the gas-phase reaction Zn(NEt2)2 → Zn(NHEt)(NEt2) + C2H4 was studied in CCSD(T)//PBE0-D3(BJ) (remark: not checked against measurements), where its activation enthalpy at 298 K (one step) equals 264.6 kJ/mol.
a 3-layer stack of InSe in AbbA CaaC AbbA stacking (sites lettered from the bottom, anions in capitals) was studied in optB86b-vdW (remark: not checked against measurements), where its mean electrostatic potential at layer 2's atoms minus layer 1's (from the bottom) equals 28.1 mV and its mean electrostatic potential at layer 3's atoms minus layer 2's (from the bottom) equals -28.1 mV.
Within transition-state theory on HSE06-D3(BJ)//r2SCAN+rVV10 with a ωB97M-V cluster correction, the etch step (*Si)(*SiH)2SiCl + H2O(g) → (*Si)(*SiH)SiCl(OH) + *SiH2 (H2O breaking the Si-Si chain bond) on Si(110), with one H on each top Si atom (1.25 nm² cell) (remark: r2SCAN+rVV10 missed its lab check on barriers) is found to have a log10 of the rate of crossing the barrier in s⁻¹ (from the gas at 1 Torr, per free site, 25 °C) of -38.8, a log10 of the rate of crossing the barrier in s⁻¹ (from the gas at 1 Torr, per free site, 250 °C) of -21.1, a log10 of the rate of crossing the barrier in s⁻¹ (from the gas at 1 Torr, per free site, 600 °C) of -11.5, a log10 of the rate constant of crossing the barrier in s⁻¹ (from the adsorbed state, 25 °C) of -32.9 and a log10 of the rate constant of crossing the barrier in s⁻¹ (from the adsorbed state, 250 °C) of -14.5.
Within r2SCAN, an O atom (bonded to 1 Ga and 3 Zn; 2.84 Å from the defect) at an O vacancy holding two H (charge 0; as two H on metals; the missing O was bonded to 2 Ga and 1 Zn; nearest metals Ga at 1.7 Å, Zn at 1.9 Å, Ga at 2.9 Å, Zn at 3.4 Å and Zn at 3.6 Å) in amorphous GaZnO_x (Ga/Zn = 1/5) (remark: not checked against measurements; a learned potential made the glass; includes a lasting rearrangement of the glass; with the core hole its sign may differ) is found to have an initial-state O 1s binding-energy shift (relative to its element's mean in the defect-free film) of -0.20 eV and an initial-state O 1s binding-energy shift (relative to the same atom without the defect) of -0.25 eV.
Within PBEsol on HSE06 geometries, an O vacancy next to an O vacancy (V_O–V_O) in alpha-quartz GeO₂ (P3₁21) (charge -1, spin 1/2, about C2 symmetry, nucleus: O with 2 Ge at 1.71 to 1.83 Å, 1.83 Å from the atom with the most spin, mean of 2 alike) is found to have an isotropic ¹⁷O hyperfine coupling a of 1.11 MHz, an axial ¹⁷O hyperfine coupling b (A∥ = a + 2b) of -3.97 MHz, a quadrupole coupling eQVzz/h of ¹⁷O of -7.20 MHz and a net spin on the atom (in its Voronoi cell) of 0.023 electrons.
Within BEEF-vdW on rev-vdW-DF2 geometries, an ordered monolayer of the carboxylic acid C13H26O2 (R-COOH → RCOO* + ½ H2, R = dodecyl) on pristine Mo(110) (3.58 molecules/nm², 1 per cell) (remark: not checked against measurements) is found to have a work function of the uncoated surface of 4.79 eV.
Within rev-vdW-DF2, hexagonal ZrP is found to have an energy of a Fm-3m structure above this one of 0.043 eV/atom.
Within rev-vdW-DF2, CH3NC(CH3)NC adsorbed on Cu(111) is found to have a net Bader charge on the adsorbate of -0.51 e, a work function change on adsorption (one adsorbate per 0.9 nm²) of -1.15 eV and a highest harmonic wavenumber of the adsorbate of 3064 cm-1.
Within DD-r2SCAN, Co on Hf's site in monoclinic HfO2 (P21/c) (net spin 4 μB at charge +1 and 5 μB at charge 0, in a metastable form at charge +1) (remark: the same atoms are lower as another defect; may be a broken-symmetry spin state; such values missed their lab check) is found to have a vertical emission energy if radiative (electron capture at charge +1) of 4.46 eV.
substitutional La on the Hf site with a paired O vacancy at the 180° domain boundary on the (100) plane in polar Pca2₁ Hf₀.₅Zr₀.₅O₂ (tetragonal distortion pattern reversed, polar layers aligned, cation layers alternating along c, charge state +1, defect pair at (0, 0, 0) and (0.25, -0.25, -0.25) in the nonpolar parent cell, 3-fold coordinated O site, wall area 51 Å² per pair) was studied in PBEsol on r2SCAN+rVV10 geometries (remark: not checked against measurements; the defect partly reverses its neighbours; the defect changes its form as the wall passes; a layer can be half reversed, so the wall's places are only nominal; the wall doesn't stay at some places; the wall slides freely from some places; uncorrected for its images' field, which can attract the wall), where its binding energy to the wall (positive if they attract) equals 0.798 eV.
O3 adsorbed on Rh(211) was studied in detailed balance with unit sticking on optB88-vdW//rev-vdW-DF2 (remark: the same calculation in rev-vdW-DF2 missed its lab check on binding energies; some starts fell apart, so it may be short-lived), where its log10 of the desorption rate constant in s⁻¹ (200 °C) equals -17.0, its log10 of the desorption rate constant in s⁻¹ (300 °C) equals -11.3 and its log10 of the desorption rate constant in s⁻¹ (400 °C) equals -7.4.
Within rev-vdW-DF2, the surface dissociation step CH₂OH* + * → CHOH* + H* on Co/Si-terminated CoSi(100) (remark: not checked against measurements) is found to have a reaction energy (each species adsorbed separately) of 0.24 eV.